DFT results

Formula  Space group  Functional  Density of states within about 0.4 eV of the Fermi energy [states/eV per atom]
Ta12Cr  R-3m, #166  DFT-PBEsol  0.822